Computed values

* W(110) with 0.9 O per nm² on its terrace, etch step *WO + *O → WO2(g) (the W is an adatom, and takes O from the terrace), 1.13 nm² cell: RPBE//r2SCAN+rVV10 (remark: not checked against measurements) reaction energy including product desorption 4.69 eV, ΔE_r for forming the adsorbed products, before they desorb 0.01 eV, desorption energy of the gaseous reaction product 4.68 eV, reaction energy to the adsorbed product in its most stable configuration found -0.60 eV, energy to desorb the gaseous product from its lowest-energy adsorbed form found 5.29 eV
* the reaction SiClF2* → SiClF* + F* on Si-terminated CoSi2(111): r2SCAN+rVV10//rev-vdW-DF2 (remark: not checked against measurements) reaction energy at infinite separation of the adsorbed species 0.39 eV
* SiOCH, modeled as methylated amorphous SiO2 with 2.8 Si-CH3 and 1.4 OH per nm², reaction [C8H18O3P]* + Ru(tmm)(CO)3 → [C8H18O3P]Ru(tmm)(CO)2* + CO (Ru(tmm)(CO)3 = tricarbonyl(trimethylenemethane)ruthenium) at a full inhibitor layer of octylphosphonic acid (bound by OctPO3H2 + OH* → PC8H18O3* + H2O; 0.7 per nm²), 1.45 nm² of surface per supercell: HSE06-D3(BJ)//r2SCAN+rVV10 (remark: not checked against measurements; one patch of a glass that a learned potential made; the slab may have a lower form) final-state energy with products adsorbed, relative to reactants at infinite separation 0.89 eV
* amorphous Al2O3 with 7.2 OH per nm², reaction O-H* + MoCl5 → O-MoCl4* + HCl at a full inhibitor layer of pyrrole (bound by pyrrole + OH* → C4H4N* + H2O; 2.7 per nm²), less one molecule per cell,, 1.11 nm² cell: HSE06-D3(BJ)//r2SCAN+rVV10 (remark: not checked against measurements; its electronic state is in doubt; one patch of a glass that a learned potential made; the slab has a lower form) final-state energy with products adsorbed, relative to reactants at infinite separation -1.52 eV
* clean (0001) facet of Ru, reaction Hf(OtBu)4 → Hf(OtBu)3* + OtBu* (Hf(OtBu)4 = tetrakis(tert-butoxo)hafnium) at a full inhibitor layer of bis(dimethylamino)dimethylsilane (bound by SiMe2(NMe2)2 → SiC6H17N2* + ½ H2; 1.9 per nm²), less one molecule per cell,, 1.57 nm² of surface per supercell: rev-vdW-DF2//r2SCAN+rVV10 (remark: not checked against measurements; a product has no bond to the surface, and might desorb) final-state energy with products adsorbed, relative to reactants at infinite separation 0.89 eV
* reaction Al(CH3CH(CH2)CH3)* + H* → Al* + CH3CH(CH3)CH3* on Al-terminated Al3Ta(110): rev-vdW-DF2 (remark: this method puts whole depositions too far uphill) reaction energy at infinite separation of the adsorbed species -0.65 eV
* C2H6* dissociation to 2 CH3* on the Al/Ir termination of IrAl(110): r2SCAN+rVV10//rev-vdW-DF2 (remark: not checked against measurements) reaction energy at infinite separation of the adsorbed species 0.29 eV
* hydroxylated wurtzite ZnO(0001) with 5.6 bridging OH/nm², reaction O-H* + Hf(NEtMe)4 → O-Hf(NEtMe)3* + HNEtMe (first ligand exchange), slab model with a 1.08 nm² lateral cell: rev-vdW-DF2//r2SCAN+rVV10 (remark: not checked against measurements; other bonds change too; the polar slab has an unscreened field) reaction energy from separated reactants to separated products -2.39 eV, E(adsorbed products) − E(separated reactants), before desorption -2.88 eV, energy cost of desorbing the gaseous product from the surface 0.49 eV
* reaction Ir(CH2CHCHCH2)(Cp)* + O* → Ir(cyclo[CCHCHCHCH])(CH2CHCHCH2)* + OH* on Ir(211): r2SCAN+rVV10//rev-vdW-DF2 (remark: this method puts whole depositions too far uphill) reaction energy at infinite separation of the adsorbed species -1.70 eV
* CCHCHC(O)CHC* + O* → CCHC(O)CHCC* + OH* on Mo(110): RPBE//rev-vdW-DF2 (remark: not checked against measurements) reaction energy at infinite separation of the adsorbed species 1.07 eV
* bare C54-TiSi2(001), reaction Ru(tmm)(CO)3 → Ru(tmm)(CO)2* + CO* (Ru(tmm)(CO)3 = tricarbonyl(trimethylenemethane)ruthenium) at a full inhibitor layer of acetylacetone (enol) (bound by Hacac → C5H7O2* + H*; 2.6 per nm²), 1.57 nm² cell: rev-vdW-DF2//r2SCAN+rVV10 (remark: not checked against measurements; other bonds change too; the inhibitors move aside, over an unknown barrier; the slab has a lower form) final-state energy with products adsorbed, relative to reactants at infinite separation 1.59 eV
* a-Si3N4 with 4.3 NH2/nm² and 4.3 NH/nm², reaction N-[C4H8O]* + RuCp2 → N-Ru(C5H5)* + [C4H8O]C5H5* (RuCp2 = bis(cyclopentadienyl)ruthenium) at a full inhibitor layer of butanal (bound by butanal → C4H8O*; 0.9 per nm²), 1.16 nm² of surface per supercell: HSE06-D3(BJ)//r2SCAN+rVV10 (remark: not checked against measurements; its edge-sharing tetrahedra may be unusually reactive; one patch of a glass that a learned potential made; the slab has a lower form) final-state energy with products adsorbed, relative to reactants at infinite separation 1.97 eV
* CHCHCHCCHC* → CCHCHCCHC* + H* on Rh(111): rev-vdW-DF2 (remark: not checked against measurements) reaction energy at infinite separation of the adsorbed species -0.27 eV
* H-containing amorphous SiOCN (11 at.% H, simulated as Si40O40N18C10H14), reaction Si-O + HF → Si-F + H-O of one molecule with one Si-O bond, single typical site: bond length 1.62 Å, Si under attack with 3 O and 1 N neighbors, departing O with 2 Si neighbors and a bond angle of 120°: r2SCAN+rVV10 (remark: this method missed its lab check on reaction energies; the glass is a bond-switching model; the attacked bond doesn't fully break) reaction energy relative to the gas-phase molecule and the pristine glass (negative = exothermic) 0.52 eV
* dissociation of adsorbed CH3Cl into CH3* and Cl* on Al-terminated Al3Ti(110): rev-vdW-DF2 (remark: not checked against measurements) reaction energy at infinite separation of the adsorbed species -1.43 eV
* dimerized Si(100)-(2×1) surface saturated with one H atom per dimer atom, reaction Si-H* + Ge2H6 → Si-GeH3* + GeH4, 1.18 nm² of surface per supercell: HSE06-D3(BJ)//r2SCAN+rVV10 (remark: not checked against measurements) reaction energy (from the separated reactants to the separated products, with the product in its lowest form found) -0.26 eV